Calculated properties

## MoWSnS6 (Cm, monoclinic), +2% strain applied along the [010] axis
r2SCAN+D3(BJ) results
theoretical bandgap energy: 0.5 eV

## Al4GeO8 (C2/m, monoclinic), -1% strain applied along the [100] axis
r2SCAN+D3(BJ) results
theoretical bandgap energy: 4.8 eV

## GaAlNP (R3m), at 6 GPa
r2SCAN results
a: 3.456 Å
c: 17.16 Å
ρ: 3.978 g/cc
mean nearest-neighbour distance: 2.006 Å
shortest center-to-vertex distance in the N coordination polyhedron: 1.859 Å
maximum first-shell N–neighbour separation r_max: 2.076 Å

## GaZn2La3 (P4/mmm, tetragonal), +1.5% biaxial strain parallel to (100)
PBEsol results
average volume per atom: 26 Å^3/atom